1. ordered W₀.₇₅Mo₀.₂₅Te₂ [P6̄m2, #187]: r²SCAN+rVV10 and r²SCAN (remark: signs depend on the cell's orientation) piezoelectric strain coefficient (d22) -0.4 pC/N
2. BaZnSnS₄ [Fdd2, #43]: r²SCAN+rVV10 and r²SCAN (remark: signs depend on the cell's orientation) piezoelectric strain coefficient (d15) -1.2 pC/N, piezoelectric strain coefficient (d24) -0.5 pC/N, piezoelectric strain coefficient (d31) 1.2 pC/N, piezoelectric strain coefficient (d32) -0.6 pC/N, piezoelectric strain coefficient (d33) -0.5 pC/N
3. NiMnTeO₆ [P4₂nm, #102]: r²SCAN+U and HSE06 (remark: signs depend on the cell's orientation) piezoelectric strain coefficient (d15) 0.5 pC/N, piezoelectric strain coefficient (d31) -0.4 pC/N, piezoelectric strain coefficient (d33) 0.6 pC/N
4. Ba₃Lu₄O₉ [R32, #155]: r²SCAN (remark: signs depend on the cell's orientation) piezoelectric strain coefficient (d11) 0.4 pC/N, piezoelectric strain coefficient (d14) -4.0 pC/N
5. HgBeTe₂ [Pna2₁, #33]: r²SCAN+rVV10 and r²SCAN (remark: signs depend on the cell's orientation) piezoelectric strain coefficient (d15) 3.5 pC/N, piezoelectric strain coefficient (d24) 4.4 pC/N, piezoelectric strain coefficient (d31) 0.7 pC/N, piezoelectric strain coefficient (d32) 0.4 pC/N, piezoelectric strain coefficient (d33) -0.2 pC/N
6. MgCoCr₄O₈ [F4̄3m, #216]: r²SCAN+U and HSE06 (remark: signs depend on the cell's orientation) piezoelectric strain coefficient (d14) -1.4 pC/N
7. Sr2Al2GeO7 [P21]: r²SCAN (remark: signs depend on the cell's orientation) piezoelectric strain coefficient (d14) -0.3 pC/N, piezoelectric strain coefficient (d16) 0.8 pC/N, piezoelectric strain coefficient (d21) 0.0 pC/N, piezoelectric strain coefficient (d22) 0.0 pC/N, piezoelectric strain coefficient (d23) -0.5 pC/N, piezoelectric strain coefficient (d25) 6.1 pC/N
8. Sr3TiMo2O9 [C2]: r²SCAN+U and PBEsol+U (remark: signs depend on the cell's orientation) piezoelectric strain coefficient (d14) -1.5 pC/N, piezoelectric strain coefficient (d16) 3.7 pC/N, piezoelectric strain coefficient (d21) -0.2 pC/N, piezoelectric strain coefficient (d22) 2.6 pC/N, piezoelectric strain coefficient (d23) -0.4 pC/N, piezoelectric strain coefficient (d25) 0.0 pC/N
9. Ag₂ZnSiS₄ [Pmn2₁, #31]: r²SCAN (remark: signs depend on the cell's orientation) piezoelectric strain coefficient (d15) -7.3 pC/N, piezoelectric strain coefficient (d24) -14.6 pC/N, piezoelectric strain coefficient (d31) -0.5 pC/N, piezoelectric strain coefficient (d32) -4.9 pC/N, piezoelectric strain coefficient (d33) 5.2 pC/N
10. AgBi₄F₁₃ [I4̄, #82]: r²SCAN (remark: signs depend on the cell's orientation) piezoelectric strain coefficient (d14) 21.5 pC/N, piezoelectric strain coefficient (d15) 21.1 pC/N, piezoelectric strain coefficient (d31) 3.6 pC/N, piezoelectric strain coefficient (d36) 14.4 pC/N
11. YZr₄O₉ [P1, #1]: r²SCAN and PBEsol+U (remark: signs depend on the cell's orientation) piezoelectric strain coefficient (d11) 0.9 pC/N, piezoelectric strain coefficient (d12) 8.3 pC/N, piezoelectric strain coefficient (d13) -5.5 pC/N, piezoelectric strain coefficient (d14) -5.6 pC/N, piezoelectric strain coefficient (d15) -7.6 pC/N, piezoelectric strain coefficient (d16) 5.7 pC/N
12. Mg₂MoO₄(SeO₃) [P2₁, #4]: r²SCAN (remark: signs depend on the cell's orientation) piezoelectric strain coefficient (d34) 1.8 pC/N, piezoelectric strain coefficient (d36) -4.4 pC/N
13. SrNiTeO₆ [P312, #149]: r²SCAN+U (remark: signs depend on the cell's orientation) piezoelectric strain coefficient (d14) -4.4 pC/N, piezoelectric strain coefficient (d22) -3.1 pC/N
14. Ag₂HgGeSe₂S₂ [C2, #5]: r²SCAN+rVV10 and r²SCAN (remark: signs depend on the cell's orientation) piezoelectric strain coefficient (d14) 12.4 pC/N, piezoelectric strain coefficient (d16) -11.5 pC/N, piezoelectric strain coefficient (d21) -2.5 pC/N, piezoelectric strain coefficient (d22) 4.6 pC/N, piezoelectric strain coefficient (d23) 4.2 pC/N, piezoelectric strain coefficient (d25) 29.7 pC/N
15. MgGaAlTeSe3 [P1]: r²SCAN+rVV10 and r²SCAN (remark: signs depend on the cell's orientation) piezoelectric strain coefficient (d21) 0.1 pC/N, piezoelectric strain coefficient (d22) -0.2 pC/N, piezoelectric strain coefficient (d23) 0.2 pC/N, piezoelectric strain coefficient (d24) -1.0 pC/N, piezoelectric strain coefficient (d25) -3.9 pC/N, piezoelectric strain coefficient (d26) 0.7 pC/N
16. CuIn₄AlSe₈ [P4̄2m, #111]: r²SCAN+rVV10 and r²SCAN (remark: signs depend on the cell's orientation) piezoelectric strain coefficient (d14) -10.0 pC/N, piezoelectric strain coefficient (d36) -7.6 pC/N
17. Ga₄GeSb₂Se [I4̄2m, #121]: r²SCAN+rVV10 and r²SCAN (remark: signs depend on the cell's orientation) piezoelectric strain coefficient (d14) 8.4 pC/N, piezoelectric strain coefficient (d36) 7.7 pC/N
18. ordered ZnSnAs₁.₅P₀.₅ [C2, #5]: r²SCAN+rVV10 and r²SCAN (remark: signs depend on the cell's orientation) piezoelectric strain coefficient (d14) -0.4 pC/N, piezoelectric strain coefficient (d16) 0.8 pC/N, piezoelectric strain coefficient (d21) 0.5 pC/N, piezoelectric strain coefficient (d22) -0.1 pC/N, piezoelectric strain coefficient (d23) 0.1 pC/N, piezoelectric strain coefficient (d25) -0.9 pC/N
19. Tb3Au3Sb4 [I-43d]: r²SCAN (remark: signs depend on the cell's orientation) piezoelectric strain coefficient (d14) -19.3 pC/N
20. Pb₂B₂O₅ [P1, #1]: r²SCAN (remark: signs depend on the cell's orientation) piezoelectric strain coefficient (d11) -3.3 pC/N, piezoelectric strain coefficient (d12) 0.1 pC/N, piezoelectric strain coefficient (d13) 0.9 pC/N, piezoelectric strain coefficient (d14) 8.9 pC/N, piezoelectric strain coefficient (d15) -2.2 pC/N, piezoelectric strain coefficient (d16) -13.7 pC/N
21. CaSnO2S [P4mm]: r²SCAN (remark: signs depend on the cell's orientation) piezoelectric strain coefficient (d15) 0.7 pC/N, piezoelectric strain coefficient (d31) -1.1 pC/N, piezoelectric strain coefficient (d33) 7.6 pC/N
22. AgHgPS₄ [Pc, #7]: r²SCAN (remark: signs depend on the cell's orientation) piezoelectric strain coefficient (d11) 10.2 pC/N, piezoelectric strain coefficient (d12) -1.7 pC/N, piezoelectric strain coefficient (d13) -7.8 pC/N, piezoelectric strain coefficient (d15) -10.2 pC/N, piezoelectric strain coefficient (d24) 9.0 pC/N, piezoelectric strain coefficient (d26) -14.1 pC/N
23. LuBiO₃ [R3c, #161]: r²SCAN (remark: signs depend on the cell's orientation) piezoelectric strain coefficient (d15) -137 pC/N, piezoelectric strain coefficient (d22) -57.1 pC/N, piezoelectric strain coefficient (d31) -15.1 pC/N, piezoelectric strain coefficient (d33) -19.9 pC/N
24. ordered RuSb₀.₅As₁.₅ [Pm, #6]: r²SCAN (remark: signs depend on the cell's orientation) piezoelectric strain coefficient (d11) -0.5 pC/N, piezoelectric strain coefficient (d12) 0.2 pC/N, piezoelectric strain coefficient (d13) 0.1 pC/N, piezoelectric strain coefficient (d15) 0.1 pC/N, piezoelectric strain coefficient (d24) 0.1 pC/N, piezoelectric strain coefficient (d26) -1.6 pC/N
25. ZnMnAl₄Se₈ [P4̄, #81]: r²SCAN+rVV10 and HSE06 (remark: signs depend on the cell's orientation) piezoelectric strain coefficient (d14) 3.1 pC/N, piezoelectric strain coefficient (d15) -0.1 pC/N, piezoelectric strain coefficient (d31) -0.6 pC/N, piezoelectric strain coefficient (d36) 4.3 pC/N
26. SrZn₂Ti₂O₇ [Imm2, #44]: r²SCAN (remark: signs depend on the cell's orientation) piezoelectric strain coefficient (d15) 16.4 pC/N, piezoelectric strain coefficient (d24) 14.7 pC/N, piezoelectric strain coefficient (d31) -6.4 pC/N, piezoelectric strain coefficient (d32) -6.7 pC/N, piezoelectric strain coefficient (d33) 22.7 pC/N
27. BaMg₃TiN₄ [Cm, #8]: r²SCAN (remark: signs depend on the cell's orientation) piezoelectric strain coefficient (d31) -0.8 pC/N, piezoelectric strain coefficient (d32) 1.7 pC/N, piezoelectric strain coefficient (d33) -1.6 pC/N, piezoelectric strain coefficient (d35) -1.1 pC/N
28. BaCaAl4O8 [Imm2]: r²SCAN (remark: signs depend on the cell's orientation) piezoelectric strain coefficient (d15) 3.5 pC/N, piezoelectric strain coefficient (d24) 0.8 pC/N, piezoelectric strain coefficient (d31) 1.7 pC/N, piezoelectric strain coefficient (d32) 3.3 pC/N, piezoelectric strain coefficient (d33) -9.5 pC/N
29. CaBiO₃ [R3, #146]: r²SCAN (remark: signs depend on the cell's orientation) piezoelectric strain coefficient (d11) -7.8 pC/N, piezoelectric strain coefficient (d14) -4.3 pC/N, piezoelectric strain coefficient (d15) 7.9 pC/N, piezoelectric strain coefficient (d22) -3.6 pC/N, piezoelectric strain coefficient (d31) 2.9 pC/N, piezoelectric strain coefficient (d33) 3.6 pC/N
30. V₄Mo₂O₁₃ [P1, #1]: r²SCAN+U and HSE06 (remark: signs depend on the cell's orientation) piezoelectric strain coefficient (d11) 0.6 pC/N, piezoelectric strain coefficient (d12) 0.7 pC/N, piezoelectric strain coefficient (d13) 1.0 pC/N, piezoelectric strain coefficient (d14) -0.6 pC/N, piezoelectric strain coefficient (d15) 4.2 pC/N, piezoelectric strain coefficient (d16) -1.1 pC/N
31. MnPtSbO6 [Pc]: r²SCAN+U and HSE06 (remark: signs depend on the cell's orientation) piezoelectric strain coefficient (d11) -0.9 pC/N, piezoelectric strain coefficient (d12) -0.3 pC/N, piezoelectric strain coefficient (d13) 0.8 pC/N, piezoelectric strain coefficient (d15) 0.8 pC/N, piezoelectric strain coefficient (d24) 0.9 pC/N, piezoelectric strain coefficient (d26) 0.4 pC/N
32. åkermanite-type Sr₂CoSi₂O₇: r²SCAN+U and HSE06 (remark: signs depend on the cell's orientation) piezoelectric strain coefficient (d14) 1.1 pC/N, piezoelectric strain coefficient (d36) -1.9 pC/N